{"formula": "monoclinic HfO2", "sg": "P21/c", "case": "Sn on Hf's site next to a vacancy of O, charge -1, spin 1/2, on the O site with 3 Hf at a mean 2.08 Å, about C1 symmetry, nucleus: O with 3 Hf at 2.09 to 2.14 Å and 1 Sn at 2.44 Å, 2.44 Å from the atom with the most spin", "xc": "HSE06 hybrid DFT", "isotropic hyperfine parameter a for ¹⁷O [MHz]": -63.2, "A_dip(¹⁷O) (A∥ = A_iso + 2A_dip) [MHz]": -6.63, "electric quadrupole interaction constant eQV_zz/h of O-17 [MHz]": 0.43, "η": 0.60, "site spin magnetisation (Voronoi-cell integration) [electrons]": 0.058, "s-orbital spin population in the atom's PAW sphere [electrons]": 0.007}
{"formula": "SbH₂ + Br channel of gas-phase SbH₂Br dissociation", "xc": "PBE0-D3(BJ)//ωB97X-D3(BJ)", "remark": "not checked against measurements", "bond dissociation energy at 0 K [eV]": 2.72}
{"formula": "amorphous oxide with a metal composition of In:Ga:Zn = 1:3:2", "case": "Ga atom (bonded to 4 O; 3.69 Å from the defect) at an O vacancy holding one H (charge -1; as H on metal; the missing O was bonded to 3 Ga; nearest metals Ga at 1.4 Å, In at 2.1 Å, Zn at 2.4 Å, Ga at 3.3 Å and Ga at 3.4 Å)", "xc": "LAK on r2SCAN geometries", "remark": "such values missed their lab check; a learned potential made the glass; metals trap two of the electrons, and in HSE06 such forms are almost never as stable as charge +1; the sign means little, as η is near 1", "⁷¹Ga QCC (C_Q) [MHz]": -9.8}
{"formula": "amorphous SiO₂ with a surface F coverage of 4.1 nm⁻²", "case": "etch step (*O)2SiF2 + CF3(g) → (*O)SiF2(CF3) + *O• (CF3• breaking the Si-O back bond, from the Si side), at a site with one Si that starts bonded to F at 1.56, F at 1.58, O at 1.60 and O at 1.61 Å, whose 1.61 Å bond breaks, 1.45 nm² cell", "xc": "HSE06-D3(BJ)//r2SCAN+rVV10 with a ωB97M-V cluster correction", "remark": "r2SCAN+rVV10 missed its lab check on barriers; a lower path may exist; one patch of a glass that a learned potential made; one site of one small amorphous model; semilocal DFT tends to lower or remove radicals' barriers; the surface is metastable, as it has a lower form", "activation energy from the adsorbed state [eV]": 2.77, "TS energy relative to isolated reactants [eV]": 2.65, "reverse barrier [eV]": 0.15, "overall barrier height (largest energy of any state relative to any preceding state) [eV]": 2.77}
{"formula": "gas-phase dissociative ionization e⁻ + ZnMe(hfac) → ZnMe + hfac⁺ (rearranged) + 2 e⁻", "case": "hfac: hexafluoroacetylacetonato", "xc": "r2SCAN-D4//ωB97X-D3(BJ)", "remark": "not checked against measurements", "thermodynamic threshold (T = 0 K) [eV]": 14.47}
{"formula": "NH3 adsorbed on bare Si(111), with adatoms and rest atoms (2×2)", "case": "coverage 0.65 per nm², intact", "xc": "ωB97M-V//r2SCAN+rVV10", "remark": "the same calculation in r2SCAN+rVV10 missed its lab check", "E_slab+ads − E_slab − E_ads,free [eV]": -1.02}
{"formula": "the reaction CH4* → CH3* + H* on Al-terminated Al3Ti(110)", "xc": "rev-vdW-DF2", "length of the breaking C-H bond in the transition state [Å]": 1.58, "abs(ν_imag) at the TS, rigid slab [1/cm]": 1294, "net Bader charge on the adsorbate in the activated complex [e]": -0.91, "zero-point energy correction to the forward activation energy [eV]": -0.16}
{"formula": "bare Ru(0001) slab", "case": "(cyclopentadienyl)tris(dimethylamido)hafnium adsorbed on a full inhibitor layer of isopropanol (bound by iPrOH → C3H7O* + ½ H2; 3.8 per nm²), less one molecule per cell,, 1.57 nm² cell", "xc": "rev-vdW-DF2//r2SCAN+rVV10", "remark": "not checked against measurements", "adsorption energy for molecular (undissociated) adsorption, negative if favourable [eV]": -1.07}
{"formula": "[Ti(PO₄)(OH)₃(H₂O)]2− in water", "case": "distorted octahedral, singlet, ligand bound by 2 phosphoryl O; ligand, in any protonation state: phosphate", "xc": "B3LYP-D4/C-PCM with no outer waters", "shortest bond length from Ti to the ligand's phosphoryl O [Å]": 1.990, "longest bond length from Ti to the ligand's phosphoryl O [Å]": 2.062, "minimum Ti–OH bond distance [Å]": 1.855, "max. titanium–hydroxide bond length r(Ti–OH) [Å]": 1.876, "Ti–O(water) bond distance [Å]": 2.412}
{"formula": "Ti on W's site in free-standing monolayer 2H-WS2", "xc": "HSE06 hybrid DFT", "remark": "the spin is unsure; such sites, shapes and spins missed their lab check", "total spin magnetisation (q = +1) [Bohr magnetons]": 1}
{"formula": "the reaction Ta(N(CH3)2)4(NH3)* → Ta(N(CH3)2)4* + NH3* on N-terminated ε-TaN(10-11)", "xc": "harmonic transition-state theory on optB88-vdW//rev-vdW-DF2", "remark": "the same calculation in rev-vdW-DF2 missed its lab check on barriers", "log10 k_fwd (s⁻¹) at 200 °C": 8.8, "log10 k_fwd (s⁻¹) at 300 °C": 9.7, "log10 k_fwd (s⁻¹) at 400 °C": 10.2, "log10 kb (s⁻¹ per site, unit coverages) at 300 °C": -5.9}
{"formula": "Sn-substitutional Zn in freestanding ML 1T-SnSe₂", "xc": "HSE06 hybrid DFT", "remark": "one charge is never the lowest in HSE06 (negative U); such values missed their lab check", "charge-state transition level (1−/0) referenced to the VBM [eV]": 1.63, "charge-state transition level (1−/0) under the CBM [eV]": -0.10, "vacuum-referenced (0/-1) charge transition level [eV]": -4.95}
{"formula": "amorphous Ga₂O₃ with an O vacancy", "case": "mean over sites", "xc": "HISS + transition-state theory with r2SCAN prefactors", "remark": "a learned potential made the glass; not checked against measurements; in r2SCAN it would probably ionise first at most sites; a larger cell would probably lower r2SCAN's barrier at most sites", "lg(k/s⁻¹) of lowest-barrier vacancy hopping at 100 °C in charge state 0": -16.7, "lg(k/s⁻¹) of lowest-barrier vacancy hopping at 250 °C in charge state 0": -8.0, "lg(k/s⁻¹) of lowest-barrier vacancy hopping at 400 °C in charge state 0": -3.1}
{"formula": "bilayer of α-In2Se3-type In2S3 (fourfold side down) in AbBcA AbBcA stacking", "case": "sites lettered from the bottom, anions in capitals", "xc": "DFT-LDA", "remark": "not checked against measurements; rough, as the gap is nearly or fully closed; a layer's own planes slip at some shifts, so it may keep its form only by symmetry", "energy relative to AbBcA BcCaB stacking [meV per unit cell]": 82.56, "spacing of the atomic planes bounding the van der Waals gap [Å]": 3.640, "electrostatic potential step Δφ across the slab (vacuum above minus below) [mV]": -2658.2}
{"formula": "WOCl₄ on clean Cu(111)", "case": "coverage 1.14 per nm², intact", "xc": "rev-vdW-DF2", "remark": "partly dissociated, with a bond stretched by over 18%", "min. d(W–Cu), adsorbate W to surface Cu [Å]": 2.59}
{"formula": "Rh(CH2CHCH2)3 adsorbed on Rh(111) precovered with 12.7 H per nm²", "case": "1.57 nm² cell", "xc": "r2SCAN+rVV10//rev-vdW-DF2", "remark": "the same calculation in rev-vdW-DF2 missed its lab check on clean surfaces; the slab's lower magnetic state isn't used", "chemisorption or physisorption energy (negative if bound) [eV]": -1.47}